First-principles data

According to r2SCAN+U, Ca3MgFe2C6O18 in P-1 has a 3d orbital population per Fe atom (occupied states) of 6.2, an occupied Fe 3d band center relative to the valence band maximum of -3.19 eV, a 2p orbital population per C atom (occupied states) of 1.4, an occupied C 2p band center relative to the valence band maximum of -7.63 eV, a 2p orbital population per O atom (occupied states) of 4.9 and an occupied O 2p band center relative to the valence band maximum of -4.78 eV.
At the DFT-r2SCAN level, SnBaTeO6 in P-31c shows a 5p orbital population per Ba atom (occupied states) of 5.9, an occupied Ba 5p band center relative to the valence band maximum of -9.73 eV, a 5s orbital population per Sn atom (occupied states) of 0.7, an occupied Sn 5s band center relative to the valence band maximum of -5.82 eV, a 5p orbital population per Sn atom (occupied states) of 0.9 and an occupied Sn 5p band center relative to the valence band maximum of -3.31 eV.
According to DFT-r2SCAN, Ti5SnSi2 in I4/mcm has a 3p orbital population per Si atom (occupied states) of 3.1 and a band center ε_3p − EF of occupied Si states of -3.18 eV.
According to DFT-r2SCAN, SrMgCd2F8 in P2/m has a 4d orbital population per Cd atom (occupied states) of 10, an occupied Cd 4d band center relative to the valence band maximum of -4.66 eV, a 2p orbital population per F atom (occupied states) of 5.8 and an occupied F 2p band center relative to the valence band maximum of -1.53 eV.
At the DFT-r2SCAN level, La2Zn3 in Cmcm shows a 5d orbital population per La atom (occupied states) of 2.7, a band center ε_5d − EF of occupied La states of -1.57 eV, a 4f orbital population per La atom (occupied states) of 0.2, a band center ε_4f − EF of occupied La states of -1.02 eV, a 3d orbital population per Zn atom (occupied states) of 9.9 and a band center ε_3d − EF of occupied Zn states of -7.25 eV.
At the r2SCAN+rVV10 level, C8H8Cl4N4Pt in Cmce shows a 1s orbital population per H atom (occupied states) of 0.7, an occupied H 1s band center relative to the valence band maximum of -5.83 eV, a 3p orbital population per Cl atom (occupied states) of 5.4 and an occupied Cl 3p band center relative to the valence band maximum of -1.45 eV.
At the DFT-r2SCAN level, PbCuY in P63mc shows a 4d orbital population per Y atom (occupied states) of 2.1, a band center ε_4d − EF of occupied Y states of -2.53 eV, a 3d orbital population per Cu atom (occupied states) of 9.7, a band center ε_3d − EF of occupied Cu states of -3.43 eV, a 6s orbital population per Pb atom (occupied states) of 1.5 and a band center ε_6s − EF of occupied Pb states of -9.52 eV.
According to DFT-r2SCAN, Sn2In3Fe2Hf4 in P2/m has a 5p orbital population per In atom (occupied states) of 2.2, a band center ε_5p − EF of occupied In states of -3.33 eV, a 5s orbital population per Sn atom (occupied states) of 1.3, a band center ε_5s − EF of occupied Sn states of -7.89 eV, a 5p orbital population per Sn atom (occupied states) of 2.8 and a band center ε_5p − EF of occupied Sn states of -3.44 eV.
At the DFT-r2SCAN level, Ga2Pt2Pd7 in Imm2 shows a 4d orbital population per Pd atom (occupied states) of 9.3, a band center ε_4d − EF of occupied Pd states of -2.68 eV, a 5d orbital population per Pt atom (occupied states) of 9.0, a band center ε_5d − EF of occupied Pt states of -2.79 eV, a 4s orbital population per Ga atom (occupied states) of 1.1 and a band center ε_4s − EF of occupied Ga states of -7.15 eV.
At the DFT-r2SCAN level, Cu2Pt in I41/amd shows a 5d orbital population per Pt atom (occupied states) of 9.2, a band center ε_5d − EF of occupied Pt states of -3.13 eV, a 3d orbital population per Cu atom (occupied states) of 9.8 and a band center ε_3d − EF of occupied Cu states of -2.48 eV.
According to DFT-r2SCAN, ZnCu10 in C2/m has a 3d orbital population per Cu atom (occupied states) of 9.8, a band center ε_3d − EF of occupied Cu states of -3.08 eV, a 3d orbital population per Zn atom (occupied states) of 10 and a band center ε_3d − EF of occupied Zn states of -7.74 eV.
According to r2SCAN+rVV10, Mo2WTe2Se4 in P3m1 has a 5p orbital population per Te atom (occupied states) of 4.0, an occupied Te 5p band center relative to the valence band maximum of -3.18 eV, a 4p orbital population per Se atom (occupied states) of 4.2 and an occupied Se 4p band center relative to the valence band maximum of -3.83 eV.
According to DFT-r2SCAN, HfZnSr2S5 in Cmc21 has a 3d orbital population per Zn atom (occupied states) of 10, an occupied Zn 3d band center relative to the valence band maximum of -6.09 eV, a 5d orbital population per Hf atom (occupied states) of 2.6, a 3p orbital population per S atom (occupied states) of 5.1 and an occupied S 3p band center relative to the valence band maximum of -2.10 eV.
At the DFT-r2SCAN level, RhTiGe in Pnma shows a 4p orbital population per Ge atom (occupied states) of 3.1 and a band center ε_4p − EF of occupied Ge states of -3.75 eV.
At the DFT-r2SCAN level, V2GeC in P63/mmc shows a 3d orbital population per V atom (occupied states) of 3.9, a band center ε_3d − EF of occupied V states of -2.83 eV, a 4s orbital population per Ge atom (occupied states) of 1.4, a band center ε_4s − EF of occupied Ge states of -9.19 eV, a 4p orbital population per Ge atom (occupied states) of 2.9 and a band center ε_4p − EF of occupied Ge states of -3.89 eV.
At the r2SCAN+U level, Al2FeLi3O6 in C2/m shows a 3d orbital population per Fe atom (occupied states) of 5.7, an occupied Fe 3d band center relative to the valence band maximum of -5.63 eV, a 3p orbital population per Al atom (occupied states) of 0.7, an occupied Al 3p band center relative to the valence band maximum of -4.12 eV, a 2p orbital population per O atom (occupied states) of 5.2 and an occupied O 2p band center relative to the valence band maximum of -2.82 eV.
At the DFT-r2SCAN level, MgSn(SO4)2 in C2/m shows a 5s orbital population per Sn atom (occupied states) of 1.9, an occupied Sn 5s band center relative to the valence band maximum of -3.31 eV, a 5p orbital population per Sn atom (occupied states) of 0.8, an occupied Sn 5p band center relative to the valence band maximum of -4.68 eV, a 3p orbital population per S atom (occupied states) of 1.2 and an occupied S 3p band center relative to the valence band maximum of -6.75 eV.
According to r2SCAN+rVV10, CrN2Se2 in C2/m has a 3d orbital population per Cr atom (occupied states) of 4.7, a band center ε_3d − EF of occupied Cr states of -1.84 eV, a 2p orbital population per N atom (occupied states) of 3.0, a band center ε_2p − EF of occupied N states of -6.37 eV, a 4p orbital population per Se atom (occupied states) of 4.3 and a band center ε_4p − EF of occupied Se states of -2.52 eV.
According to DFT-r2SCAN, ZnCd3O4 in P-43m has a 4d orbital population per Cd atom (occupied states) of 9.9, an occupied Cd 4d band center relative to the valence band maximum of -6.68 eV, a 3d orbital population per Zn atom (occupied states) of 9.9, an occupied Zn 3d band center relative to the valence band maximum of -4.33 eV, a 2p orbital population per O atom (occupied states) of 5.3 and an occupied O 2p band center relative to the valence band maximum of -2.20 eV.
At the DFT-r2SCAN level, Na6O5PI in F-43m shows a 3p orbital population per P atom (occupied states) of 1.1, an occupied P 3p band center relative to the valence band maximum of -5.62 eV, a 2p orbital population per O atom (occupied states) of 5.2, an occupied O 2p band center relative to the valence band maximum of -2.59 eV, a 5p orbital population per I atom (occupied states) of 5.6 and an occupied I 5p band center relative to the valence band maximum of -2.42 eV.
At the r2SCAN+rVV10 level, C12H22F3OP in Cc shows a 2p orbital population per C atom (occupied states) of 2.9, an occupied C 2p band center relative to the valence band maximum of -4.92 eV, a 1s orbital population per H atom (occupied states) of 0.6, an occupied H 1s band center relative to the valence band maximum of -4.96 eV, a 3p orbital population per P atom (occupied states) of 2.2 and an occupied P 3p band center relative to the valence band maximum of -5.02 eV.
According to r2SCAN+rVV10, copper(I) azide in I41/amd has a 3d orbital population per Cu atom (occupied states) of 9.7, an occupied Cu 3d band center relative to the valence band maximum of -1.83 eV, a 2p orbital population per N atom (occupied states) of 3.3 and an occupied N 2p band center relative to the valence band maximum of -7.03 eV.
At the r2SCAN+rVV10 level, C7H9N3O2 in P-1 shows a 2p orbital population per N atom (occupied states) of 3.5 and an occupied N 2p band center relative to the valence band maximum of -4.75 eV.
According to DFT-r2SCAN, HfNiIrSn in F-43m has a 5s orbital population per Sn atom (occupied states) of 1.3, a band center ε_5s − EF of occupied Sn states of -9.15 eV, a 5p orbital population per Sn atom (occupied states) of 3.0 and a band center ε_5p − EF of occupied Sn states of -4.53 eV.